Calculated properties

[DFT (PBE)] tetragonal ScGa2AlN4 in P-42m, tetragonal, +1% (001) biaxial strain: directionally averaged hole effective mass (harmonic mean) = 1.691 mₑ
[DFT (PBE)] tetragonal sodium orthophosphate in I-42m, tetragonal (remark: doubtful): directionally averaged hole effective mass (harmonic mean) = 7.310 mₑ
[mBJ] Sr2PbTiO6 in I4/m (remark: doubtful): directionally averaged hole effective mass (harmonic mean) = 1.226 mₑ
[DFT (PBEsol)] tetragonal Cd5SeTe4 in I-4, tetragonal: directionally averaged hole effective mass (harmonic mean) = 0.134 mₑ
[DFT (PBEsol)] trigonal MgZn5O6 in P3m1, trigonal, [1-100] axis strained uniaxially by +3%: directionally averaged hole effective mass (harmonic mean) = 0.562 mₑ, energy difference ΔE with respect to the unstrained lattice = 3.881 meV per atom, uniaxial stress σ (positive in tension) = 3.650 GPa
[DFT (PBEsol)] InGa2AlO6 in Cm, +1% uniaxial strain along [010]: directionally averaged hole effective mass (harmonic mean) = 2.796 mₑ, energy difference ΔE with respect to the unstrained lattice = 0.836 meV per atom, uniaxial stress σ (positive in tension) = 2.432 GPa
[DFT (PBE)] cubic Y3SiN4Br in P-43m, cubic, +1.5% shear, axes [110] and [001] (remark: doubtful: the result may have an error that comes from the set-up or the analysis): directionally averaged hole effective mass (harmonic mean) = 1.327 mₑ
[DFT (PBEsol)] orthorhombic SrPbHf2O6 in Pmm2, orthorhombic, at the lattice parameters of BaPbHf2O6 (remark: doubtful): directionally averaged hole effective mass (harmonic mean) = 1.687 mₑ
[DFT (PBEsol)] hexagonal zinc telluride in P63mc, hexagonal, [11-20] axis strained uniaxially by -0.75%: directionally averaged hole effective mass (harmonic mean) = 0.209 mₑ, energy difference ΔE with respect to the unstrained lattice = 0.414 meV per atom, uniaxial stress σ (positive in tension) = -0.514 GPa; vs experimental value: unstrained ZnTe (zincblende, F-43m): hole mass 0.65 m_e
[r2SCAN meta-GGA] monoclinic silicon(IV) oxide in C2/c, monoclinic, [100] axis strained uniaxially by -0.75% (remark: doubtful): directionally averaged hole effective mass (harmonic mean) = 2.947 mₑ
[DFT (PBEsol)] rhombohedral K2SBr3I3 in R3m, rhombohedral: directionally averaged hole effective mass (harmonic mean) = 0.777 mₑ
[DFT (PBE)] rhombohedral Zr3Si3N8 in R3, rhombohedral: directionally averaged hole effective mass (harmonic mean) = 1.984 mₑ
[GFN1-xTB (tight binding)] WS2, sheet, +0.5% biaxial strain in its plane (remark: doubtful): directionally averaged hole effective mass (harmonic mean) = 0.662 mₑ
[DFT-LDA] monoclinic ruthenium tetraoxide in C2/c, monoclinic, -0.75% (100) biaxial strain: directionally averaged hole effective mass (harmonic mean) = 1.736 mₑ, energy difference ΔE with respect to the unstrained lattice = 0.256 meV per atom, average in-plane stress (tensile positive) = -0.445 GPa
[TPSS] monoclinic SnSi7C8 in Pm, monoclinic: directionally averaged hole effective mass (harmonic mean) = 0.646 mₑ
[DFT (PBE)] trigonal CdBeSeTe in P3m1, trigonal: directionally averaged hole effective mass (harmonic mean) = 0.230 mₑ
[DFT (PBEsol)] hexagonal Cs5AgTe3 in P-62m, hexagonal: directionally averaged hole effective mass (harmonic mean) = 1.649 mₑ, elastic stiffness coefficient c11 = 18.34 GPa, elastic stiffness coefficient c12 = 15.20 GPa, elastic stiffness coefficient c13 = -0.37 GPa, elastic stiffness coefficient c33 = 14.38 GPa
[DFT (PBE)] monoclinic Cd6ZnSTe6 in Cm, monoclinic, +1% (100) biaxial strain: directionally averaged hole effective mass (harmonic mean) = 0.168 mₑ
[DFT (PBE)] orthorhombic SnSi2 in Imm2, orthorhombic, +2.25% shear, axes [010] and [001] (remark: doubtful: the gap is so narrow that the bands may be inverted): directionally averaged hole effective mass (harmonic mean) = 0.123 mₑ
[DFT-LDA] monoclinic aluminium trichloride in C2/m, monoclinic, -1.2% (001) biaxial strain: directionally averaged hole effective mass (harmonic mean) = 1.498 mₑ
[DFT (PBE)] TlAg2PS4 in I-42m (remark: doubtful): directionally averaged hole effective mass (harmonic mean) = 0.575 mₑ
[r2SCAN meta-GGA] K2SnGeCl6 in Pm, -0.75% biaxial strain in the (100) plane (remark: doubtful): directionally averaged hole effective mass (harmonic mean) = 1.097 mₑ
[DFT-LDA] rhombohedral Li2TaNbO6 in R3, rhombohedral, +2.4% (0001) biaxial strain: directionally averaged hole effective mass (harmonic mean) = 2.159 mₑ
[r2SCAN meta-GGA] triclinic Zn4SiGe3N8 in P1, triclinic, [010] axis strained uniaxially by -1.2%: directionally averaged hole effective mass (harmonic mean) = 1.253 mₑ, energy difference ΔE with respect to the unstrained lattice = 1.039 meV per atom, uniaxial stress σ (positive in tension) = -2.366 GPa
[PBE+D3(BJ)] AgAlTe2 in I-42d, +2.25% biaxial strain in the (001) plane: directionally averaged hole effective mass (harmonic mean) = 0.292 mₑ, energy difference ΔE with respect to the unstrained lattice = 3.776 meV per atom, average in-plane stress (tensile positive) = 0.886 GPa
[DFT-LDA] half-Heusler TaFeSb in F-43m, cubic, [110] axis strained uniaxially by -1.5% (remark: doubtful): directionally averaged hole effective mass (harmonic mean) = 0.966 mₑ
[r2SCAN+rVV10] trigonal WMo3Se2Te6 in P3m1, trigonal, -1.2% (0001) biaxial strain: directionally averaged hole effective mass (harmonic mean) = 0.726 mₑ, energy difference ΔE with respect to the unstrained lattice = 3.806 meV per atom, average in-plane stress (tensile positive) = -2.133 GPa
[GLLB-SC] cristobalite-type BPO4 in I-4 (remark: doubtful): directionally averaged hole effective mass (harmonic mean) = 2.940 mₑ
[GLLB-SC] rhombohedral tetraaluminium tricarbide, +1.6% (0001) biaxial strain: directionally averaged hole effective mass (harmonic mean) = 0.749 mₑ
[DFT (PBE)] monoclinic HfPtS4 in P2/m, monoclinic: directionally averaged hole effective mass (harmonic mean) = 0.613 mₑ
[DFT (PBE)] In2AlN3 in P3m1: directionally averaged hole effective mass (harmonic mean) = 0.204 mₑ
[RPBE] trigonal TiSiC2 in P3m1, trigonal (remark: doubtful): directionally averaged hole effective mass (harmonic mean) = 3.649 mₑ